Simulation summary

According to HSE06 on r2SCAN geometries, an O atom (bonded to 1 In and 2 Zn; 3.49 Å from the defect) at interstitial H (charge -1; as a hydroxyl; nearest metals Zn at 2.5 Å, Zn at 2.6 Å, Zn at 2.7 Å, In at 2.8 Å and Zn at 3.0 Å) in non-crystalline In-Zn oxide of metal composition In:Zn = 1:1 (remark: such values missed their lab check; a learned potential made the glass; it may ionize in a larger cell; metals trap two of the electrons, and in HSE06 such forms are almost never as stable as charge +1; includes a lasting rearrangement of the glass) has a ¹⁷O NMR quadrupolar coupling parameter C_Q of 5.79 MHz.
At the vdW-DF2 level, ethanol adsorbed on clean Al(111) (coverage 0.91 per nm², intact) shows a closest bonding distance of adsorbate O to surface Al of 2.14 Å.
At the r2SCAN+rVV10 level, a Si atom (in C3H9O3Si; bonded to 3 C, and to O of the surface) of the adsorbed product of the step O-SiMe3* + O3 → O-SiMe2(CH2-OOOH)* (earlier: SiMe3(NMe2) binds at O-H and loses NMe2 as HNMe2) on silanol-terminated SiO$_2$ (α-cristobalite, (101) face) with 4.9 single ≡Si–OH sites per nm² (coverage 0.61 per nm²) (remark: the product may have lower forms) shows a smallest bond length d(Si–C) of 1.85 Å, a longest Si-C bond distance of 1.89 Å, a r(Si_ads–O_surf) of 1.65 Å and a height along the surface normal, measured from the adsorbate-free slab's topmost heavy atom of 1.2 Å.
At the B3LYP-D4/C-PCM level, the first intermediate in the aqueous cleavage of the Si-F bond of Si(OSiH3)2(OH)-F (a cluster model of fluorinated SiO2) by water (helped by HF) (3 further explicit waters, etchant at 1 mol/L, associative path; at this point: adduct) shows a silicon–fluorine separation along the bond to the leaving group of 1.715 Å.